Computed values

When anti-Ruddlesden-Popper Ca4P2O is calculated with r2SCAN, the m*_DOS (electrons) is 0.40 m₀, the CB effective density of states at 300 K is 6.3e+18 cm^-3, the energy separation to the next conduction band is 0.71 eV, the effective mass (holes) is 0.86 m₀, the valence-band density-of-states effective mass is 1.2 m₀ and the effective density of states for holes at T = 300 K is 3.1e+19 cm^-3. We ran r2SCAN on orthorhombic Mg2(PO4)Cl in Pna21, orthorhombic and found that its shortest P–O distance is 1.53 Å, its shortest Mg–O distance is 2.00 Å and its shortest Mg–Cl distance is 2.43 Å. When orthorhombic silver gallium selenide (AgGaSe2) in Pmn21, orthorhombic is calculated with r2SCAN+rVV10, the average atomic basin volume of silver from Bader analysis is 23.1 Å^3, the average atomic basin volume of gallium from Bader analysis is 15.3 Å^3 and the average atomic basin volume of selenium from Bader analysis is 30.3 Å^3. When tetragonal Y2CoAuC in P4/mmm, tetragonal is calculated with r2SCAN, the calculated band gap with SOC is 0.00 eV. When monoclinic SrPu2O8 in C2/m, monoclinic is calculated with r2SCAN, the V/N is 17.1 Å³ per atom. When tetragonal Sc9MgIn2 in P4/mmm, tetragonal is calculated with r2SCAN, the on-site magnetic moment m_In is -0.07 μ_B. We ran r2SCAN on tetragonal La4Mg3Zn in P4/mmm, tetragonal and found that its reflectance at 450 nm is 59 %, its reflectance at 550 nm is 58 %, its reflectance at 633 nm is 61 % and its reflectance at 650 nm is 61 %. We ran r2SCAN shifted to the HSE06 gap on monoclinic Li2ZrGeSe4 in P2/m, monoclinic and found that its refractive index at 589 nm nearly parallel to a* is 3.12, its refractive index for 589 nm light polarised parallel to the b-axis is 4.24 and its principal refractive index at 589 nm (axis inclined 3° to c) is 6.05. When Li8AuIn2 in R-3m is calculated with r2SCAN, the DOS(E_F) (with SOC) is 0.30 per eV per atom. We ran r2SCAN+U on triclinic ZnNi2O4 in P1, triclinic and found that its average QTAIM charge of Zn is 1.36 e, its average QTAIM charge of Ni is 1.45 e and its average QTAIM charge of O is -1.07 e. We ran r2SCAN on hexagonal HfV6Ge6 in P6/mmm, hexagonal and found that its ρλ product along the least favorable axis is 31.5 ×10⁻¹⁶ Ω m². We ran HSE06 on orthorhombic rubidium hydroxide (RbOH) in Cmc21, orthorhombic and found that its calculated VBM–CBM gap is 5.32 eV.